First-principles data

crystal & space group & method & work function Φ [eV] & experiment \\
\hline
TcP (011) & Pnma, no. 62 & r²SCAN & 5.09 & - \\
corundum-type Ti$_2$O$_3$ (0001) & - & PBEsol & 3.15 & Ti2O3 (R-3c): work function 3.9 eV (single crystal, (10-12) face, UHV cleaved) \\
Hg$_4$Pt$_3$Pd (221) & P4/mmm, no. 123 & PBEsol & 4.65 & - \\
Ta$_2$SrSe$_4$ (110) & Pbcm, no. 57 & r2SCAN+rVV10 & 4.03 & - \\